* [1-100] symmetric tilt grain boundary with boundary plane (11-25) in hcp Ru: r2SCAN minimum Ru-Ru internuclear distance 2.29 Å